When CH3CH(CH3)OH adsorbed on the Mo(110) surface with 2.3 preadsorbed EtCp ligands per nm² (1.75 nm² cell) is calculated with rev-vdW-DF2, the net Bader charge on the adsorbate is -0.04 e, the work function change on adsorption is -0.18 eV and the highest harmonic wavenumber of the adsorbate is 3554 cm-1.
When adsorbed CH2 on the ruthenium (0001) surface already bearing 1.9 methylcyclopentadienyl groups per square nanometer (1.59 nm² cell) is calculated with rev-vdW-DF2, the net Bader charge on the adsorbate is -0.50 e, the work function change on adsorption is -0.07 eV and the highest harmonic wavenumber of the adsorbate is 2942 cm-1.
We ran r2SCAN+rVV10 on pyridine adsorbed on Ge(111), with one Cl on each top Ge atom (coverage 0.80 per nm², intact) and found that its net Bader charge on the adsorbate is 0.03 e and its vacuum level shift on adsorption is -0.18 eV.
We ran rev-vdW-DF2 on Rh(CH2CHCH2)(CO)2 adsorbed on Rh(211) with an H precoverage of 11.2 nm⁻² (1.07 nm² cell) and found that its net Bader charge on the adsorbate is -0.24 e, its work function change on adsorption is -0.43 eV and its highest harmonic wavenumber of the adsorbate is 3135 cm-1.
When CF3CO on the (100) surface of iridium is calculated with rev-vdW-DF2, the net Bader charge on the adsorbate is -0.74 e, the work function change on adsorption (one adsorbate per 1.19 nm²) is 0.29 eV and the highest harmonic wavenumber of the adsorbate is 1175 cm-1.
When MoCl5 adsorbed on the Si-terminated (110) face of Mo3Si after preadsorption of 3.0 N(CH3)2 species per nm² (1.35 nm² cell) is calculated with rev-vdW-DF2 (remark: the layer rearranges into a higher form than its reference, and a lower one may exist), the net Bader charge on the adsorbate is -1.64 e, the work function change on adsorption is 1.30 eV and the highest harmonic wavenumber of the adsorbate is 322 cm-1.
When InMe3 adsorbed on bare amorphous HfO2 (coverage 0.84 per nm², intact) is calculated with r2SCAN+rVV10 (remark: one small patch, and a learned potential made the glass; at best metastable, as a reacted form is lower in r2SCAN+rVV10), the net Bader charge on the adsorbate is 0.08 e and the vacuum level shift on adsorption is -0.39 eV.
When SiH2I/CO-covered tetragonal WSi2(112) (Si-terminated, 9.6 CO/nm²) (1.24 nm² cell) is calculated with rev-vdW-DF2 (remark: the surface itself rearranges; the layer rearranges into a lower form than its reference; an adsorbed state may be short-lived; the layer has a lower arrangement that the search missed; the search may have missed a lower arrangement of the layer; may include a further rebuilding of the surface; the layer is metastable), the net Bader charge on the adsorbate is 0.23 e, the work function change on adsorption is -0.24 eV and the highest harmonic wavenumber of the adsorbate is 2203 cm-1.
When Al(CH3)2 adsorbed on the Al-terminated (110) face of Al3Ta after preadsorption of 8.6 CH3 species per nm² (1.4 nm² cell) is calculated with rev-vdW-DF2 (remark: the surface itself rearranges; the layer rearranges into a lower form than its reference; an adsorbed state may be short-lived; the layer has a lower arrangement that the search missed), the net Bader charge on the adsorbate is 0.11 e, the work function change on adsorption is 0.14 eV and the highest harmonic wavenumber of the adsorbate is 3053 cm-1.
We ran rev-vdW-DF2 on Hf(CH3O) bound to the Si-terminated (210) face of HfSi (unit cell with b < c < a) and found that its net Bader charge on the adsorbate is 0.28 e, its work function change on adsorption (one adsorbate per 1.07 nm²) is -0.91 eV and its highest harmonic wavenumber of the adsorbate is 2994 cm-1.
When adsorbed Si3H8 on Si-terminated TaSi2(10-12) carrying 7.9 pre-adsorbed Br per nm² (1.53 nm² cell) is calculated with rev-vdW-DF2 (remark: the surface itself rearranges; an adsorbed state may be short-lived; it may split as it lands; the layer has a lower arrangement that the search missed; may include a further rebuilding of the surface), the net Bader charge on the adsorbate is 0.01 e, the work function change on adsorption is -0.03 eV and the highest harmonic wavenumber of the adsorbate is 2159 cm-1.
We ran rev-vdW-DF2 on Al(CH3)2 on Me-amd-precovered Al/Ni-terminated NiAl(110) (3.0 Me-amd/nm²) (1.64 nm² cell, Me-amd: N,N'-dimethylacetamidinate) and found that its net Bader charge on the adsorbate is 0.58 e, its work function change on adsorption is 0.11 eV and its highest harmonic wavenumber of the adsorbate is 3033 cm-1.
When MoF6_ad on the Si termination of tetragonal MoSi2(112) already bearing F adatoms at an areal density of 7.3 nm⁻² (1.24 nm² cell) is calculated with rev-vdW-DF2 (remark: the surface itself rearranges; the layer rearranges into a higher form than its reference, and a lower one may exist; may include a further rebuilding of the surface), the net Bader charge on the adsorbate is -1.23 e, the work function change on adsorption is 0.24 eV and the highest harmonic wavenumber of the adsorbate is 706 cm-1.
When AlH3(N(CH3)3) adsorbed on Al-terminated Al3Ti(110) precovered with 7.1 Br per nm² (1.4 nm² cell) is calculated with rev-vdW-DF2 (remark: the surface itself rearranges; an adsorbed state may be short-lived; the layer has a lower arrangement that the search missed; the search may have missed a lower arrangement of the layer; may include a further rebuilding of the surface), the net Bader charge on the adsorbate is 0.03 e, the work function change on adsorption is -1.11 eV and the highest harmonic wavenumber of the adsorbate is 3058 cm-1.
When atomic I adsorbed on Ru/Si-terminated CsCl-type RuSi(110) precovered with 12.3 O per nm² (0.97 nm² cell) is calculated with rev-vdW-DF2 (remark: the surface itself rearranges; the layer rearranges into a lower form than its reference; the layer has a lower arrangement that the search missed; the search may have missed a lower arrangement of the layer; may include a further rebuilding of the surface), the net Bader charge on the adsorbate is -0.19 e, the work function change on adsorption is -0.11 eV and the highest harmonic wavenumber of the adsorbate is 101 cm-1.
When AlH3F on the Al-terminated (110) surface of D0₂₃ ZrAl3 is calculated with rev-vdW-DF2, the net Bader charge on the adsorbate is -1.47 e, the work function change on adsorption (one adsorbate per 1.47 nm²) is 0.20 eV and the highest harmonic wavenumber of the adsorbate is 1883 cm-1.